(0001) surface of β-Si3N4 with 6.0 OH and 6.0 NH groups per square nanometre, HfCl4 adsorbed on a full inhibitor layer of bis(dimethylamino)dimethylsilane (bound by SiMe2(NMe2)2 + H* → SiC4H12N* + C2H7N; 2.0 per nm²), less one molecule per cell,, 1.50 nm² surface unit cell, gas-phase pressure of 10 Pa by transition-state theory on rev-vdW-DF2//r²SCAN+rVV10 (remark: not checked against measurements; the slab has a lower form; with estimated vibrations) -> log10 of the equilibrium fractional coverage by the intact molecule at 250 °C, ignoring reactions -0.4